Simulation summary

| Compound | System | Method | Local magnetic moment in the atomic spheres of the F at 6.96 fs [μ_B] | Local magnetic moment in the atomic spheres of the F at 13.69 fs [μ_B] | Local magnetic moment in the atomic spheres of the F at 22.81 fs [μ_B] | Local magnetic moment in the atomic spheres of the F at 34.98 fs [μ_B] | Local magnetic moment in the atomic spheres of the F at 48.66 fs [μ_B] |
|---|---|---|---|---|---|---|---|
| fluorinated m-ZrO2(-111) (18.0 F/nm²) | recoil ejection of F from the surface, outermost F held by 1 F-Zr bond to the surface, knocked at 25° to the outward normal with a random open azimuth, 8.559 eV recoil, single trajectory, 1.33 nm² slab cell, 0 K | r2SCAN molecular dynamics | 0.00 | 0.00 | 0.00 | 0.29 | 0.42 |